- gas-phase MoCl4(OH) fragmenting into MoCl3(OH) and atomic chlorine: ωB97M-V//ωB97X-D3(BJ) (remark: not checked against measurements) bond dissociation energy at 0 K 2.07 eV
- a-InGaZnO4 obtained at a quenching rate of 3 K ps⁻¹, Zn atom (with a share of the trapped electrons; neighbours O at 2.07, 2.12 and 2.16 Å; nearest metal Ga at 2.61 Å; 1.68 Å from the defect) at an O vacancy holding one H (charge -1; as H on metal; the missing O was bonded to 2 Ga and 1 Zn; nearest metals Ga at 1.6 Å, Zn at 1.7 Å, Ga at 2.1 Å, Ga at 3.1 Å and Zn at 3.5 Å): LAK on r²SCAN geometries (remark: such values missed their lab check; a learned potential made the glass; it may ionize in a larger cell; metals trap two of the electrons, and in HSE06 such forms are almost never as stable as charge +1; the sign means little, as η is near 1) quadrupole coupling C_Q of ⁶⁷Zn -17.1 MHz, field-gradient asymmetry η 0.90
- fluorinated (-111) surface of monoclinic ZrO2 with 18.0 F atoms per nm², reaction Zr* + 4 F* + 3 Si(CH3)3(OCH3)(g) → Zr vacancy + ZrF(OCH3)3(g) + 3 SiF(CH3)3(g) at a top Zr atom (originally bonded to already come out onto the surface, 6.4 Å from its site, and has 6 F), in a rebuilt form of the surface, 1.33 nm² cell: r²SCAN+rVV10 (remark: this method missed its lab check on which materials etch; the surface has many rebuilt forms, and lower ones may exist; the surface is metastable, as it has a lower form) overall reaction energy per atom removed 2.25 eV
- aniline adsorbed on bare AlN(10-10), coverage 1.08 per nm², intact: rev-vdW-DF2//r²SCAN+rVV10 (remark: not checked against measurements) adsorption energy (negative if bound) -2.14 eV
- a-InGaZnO (In:Ga:Zn = 1:1:2), O atom (bonded to 2 In and 1 Ga; 3.49 Å from the defect) at an O vacancy (charge +2; the missing O was bonded to 1 In and 3 Zn; nearest metals In at 2.1 Å, Zn at 2.3 Å, Zn at 2.5 Å, Zn at 2.8 Å and Ga at 3.4 Å): HSE06 on r²SCAN geometries (remark: such values missed their lab check; a learned potential made the glass) quadrupole coupling C_Q of ¹⁷O 6.15 MHz
- B-Nb2O5 (C2/c), Al-on-Nb substitution: r²SCAN with HSE06 band edges (remark: a charge may not be stable; such peaks were too low in GaN) emission peak if radiative (electron capture at charge -1) 1.79 eV
- PH3 on clean β-Si3N4(0001), coverage 0.67 per nm², intact: r²SCAN+rVV10 (remark: the surface is metastable, as it has a lower form; at best metastable, as a reacted form is lower in r2SCAN+rVV10) deformation energy of the surface 0.34 eV, deformation energy of the adsorbate 0.23 eV, interaction energy of the deformed adsorbate and surface -2.43 eV, nonlocal dispersion term of the adsorption energy -0.19 eV, zero-point energy change on adsorption 0.13 eV, highest harmonic wavenumber of the adsorbate 2558 cm-1
- Rh2Si (Pnma), C substituting for Si in an off-center position: PBEsol + defect scattering theory (remark: not checked against measurements) residual resistivity in the dilute limit (averaged over directions) 35.6 μΩ cm per at.%
- bare Ru(0001), RuO4 adsorbed on a full inhibitor layer of 1,2,4-triazole (bound by triazole → C2H3N3*; 3.8 per nm²), 1.57 nm² cell, gas at 10 Pa: transition-state theory on optB88-vdW//r²SCAN+rVV10 (remark: not checked against measurements; with estimated vibrations) log10 of the equilibrium fractional coverage by the intact molecule, ignoring reactions (250 °C) 0.0
- Zn-doped tetragonal (P42/nmc) Hf0.5Zr0.5O2 with Zn on 3.12% of cation sites and compensating vacancies on 1.56% of O sites, clamped to the polar phase's (111) plane at 0% biaxial strain, in its own lowest orientation, one quasi-random Zr16Hf15ZnO63 cell: r2SCAN meta-GGA (remark: not checked against measurements) computed band gap (counting any defect levels) 4.6 eV
- monoclinic HfO2 (P21/c), H–N complex (H_i–N_i), charge -1, spin 1/2, about C1 symmetry, nucleus: N with 1 H at 1.01 Å and 3 Hf at 2.21 to 2.32 Å, part of the defect and with the most spin: DD-PBE0 on HSE06 geometries (remark: this charge is never the stable one) isotropic ¹⁴N hyperfine coupling a 26.0 MHz, axial ¹⁴N hyperfine coupling b (A∥ = a + 2b) 30.1 MHz, net spin on the atom (in its Voronoi cell) 0.549 electrons
- non-crystalline HfSiO4, reaction Hf-O + HCl → Hf-Cl + H-O of one molecule with one Hf-O bond, at one 2.11 Å bond picked as typical, with the attacked Hf bonded to 6 O, and the leaving O to 1 Si and 2 Hf at angles of 92° and 135° to the bond: r²SCAN+rVV10 (remark: a learned potential made the glass) zero-point correction to the energy of the molecule beside the bond before it reacts (relative to the free gas and the empty glass) 0.08 eV